First-principles data

compound; symmetry; system; method; remark; result
Sc3Mn2Pd; P4/mmm; -; BLYP; doubtful; E_form -0.33 eV/atom
PdPbF6; R-3m; -; SevenNet-l3i5 (machine-learned potential); -; E_form -1.75 eV/atom
In3Se; R-3m; -; r2SCAN meta-GGA; -; room-temperature resistivity 29.4 μΩ cm
CaBi2SnO6; R3; -; r2SCAN0+SOC; -; computed lowest direct bandgap 4.670 eV
Na2NiZnO4; P2/m; -2.4% uniaxial strain along [100]; HISS; doubtful; computed E_gap 1.89 eV
L12 TiCo3; Pm-3m; +1.5% biaxial strain in the (001) plane; MACE-MPA-0 (machine-learned potential); -; "energy relative to the unstrained structure 1.975 meV atom⁻¹; mean in-plane normal stress in the tension-positive convention 1.691 GPa"
HgSnSe; Cmme; at 6 GPa; HSE06 hybrid DFT; -; computed E_gap 0.00 eV
SrH2PbO2Cl2; Cm; -; DFT (PBEsol); -; average volume per atom 17.3 Å³/atom
MgFeF6; R-3; +2.4% biaxial strain in the (0001) plane, other dimensions held; DFT (PBEsol); doubtful: two programs disagree under PBEsol; "DOS within ~0.2 eV of EF 0.528 states/eV per atom; spin polarization near the Fermi level 99.56 %; largest atomic spin magnetic moment 3.164 μ_B"
Nb6VZn; I4/mmm; -; PET-OMat-S (machine-learned potential); -; E_form 0.07 eV/atom
Zn5STe4; Imm2; -; Stillinger-Weber (force field); -; average volume per atom 26.5 Å³/atom
Hf2Mo2SSe5Te2; Pm; -; r2SCAN+SOC; doubtful: it includes the strain energy of another functional's geometry; E_form -0.85 eV/atom
chalcopyrite CdSiAs2; -; +2% biaxial strain in the (100) plane; r2SCAN meta-GGA; -; "energy relative to the unstrained structure 5.752 meV atom⁻¹; mean in-plane normal stress in the tension-positive convention 1.884 GPa"
zinc-blende GaN; F-43m; +2.4% biaxial strain in the (110) plane, other dimensions held; r2SCAN meta-GGA; -; "average nearest-neighbor distance ⟨dNN⟩ 1.971 Å; shortest N nearest-neighbour distance 1.971 Å; distance from N to its farthest first-shell neighbor 1.987 Å"
SrCaAu2Sn2; P-3m1; -; HSE06 hybrid DFT; -; DOS within ~0.2 eV of EF 0.269 states/eV per atom
Hg3Zn5S8; P3m1; -; PET-OMat-S (machine-learned potential); -; "VRH shear modulus G 24.51 GPa; VRH Young's modulus 64.61 GPa; elastic constant C11 88.39 GPa; elastic constant C12 43.97 GPa; elastic constant C13 38.54 GPa; elastic constant C33 116.9 GPa"
V7Ir; I4/mmm; -; SG4; -; DOS within ~0.2 eV of EF 0.884 states/eV per atom
TiMoSb; I4mm; -; r2SCAN+SOC; -; "DOS within ~0.2 eV of EF 0.894 states/eV per atom; average band velocity magnitude at EF 3.759 10⁵ m/s"
Ti4CuHg3; I4/mmm; -; HSE06 hybrid DFT; -; "spin polarization near the Fermi level 5.76 %; highest Γ-point phonon frequency of the simulation cell 247.3 cm⁻¹; largest atomic spin magnetic moment 1.025 μ_B"
Au2Ag3; Immm; -; r2SCAN meta-GGA; without LO-TO splitting; maximum zone-center phonon frequency (no LO-TO splitting) 149 cm⁻¹
LaYCo2; Amm2; -; optB86b-vdW; -; "DOS within ~0.4 eV of EF 0.788 states/eV per atom; spin polarization near the Fermi level -1.40 %; largest atomic spin magnetic moment 0.769 μ_B"
Hf2Ti3N4; P-3m1; -; r2SCAN meta-GGA; -; average volume per atom 11.5 Å³/atom
TiGeO4; Cmmm; -; mTASK; -; computed lowest direct bandgap 2.407 eV
Ta2WNbC2; Pm; -; HISS; -; DOS within ~0.2 eV of EF 0.297 states/eV per atom